At the SevenNet-l3i5 (machine-learned potential) level, Zn$_2$Na$_2$AsP (P$\bar{4}$m2) shows a volume of 20.4 Å³/atom.